Q: What does r²SCAN give for La1 Rh3 Sb2 (C2/m, #12)?
A: The nearest neighbours (Rh–Sb) is 2.54 Å and the nearest neighbours (La–Sb) is 3.22 Å.